Simulation summary

α-quartz silica, interstitial Au atom (Au_{i}), charge 0, spin 1/2, about C1 symmetry, nucleus: O with 2 Si at 1.62 to 1.70 Å, 2.58 Å from the atom with the most spin; HSE06 (remark: this charge is never the stable one); isotropic ¹⁷O hyperfine coupling a -71.0 MHz; axial ¹⁷O hyperfine coupling b (A∥ = a + 2b) -24.7 MHz; quadrupole coupling eQVzz/h of ¹⁷O -4.81 MHz; field-gradient asymmetry η 0.54; net spin on the atom (in its Voronoi cell) 0.149 electrons; net s spin on the atom (in its PAW sphere) 0.009 electrons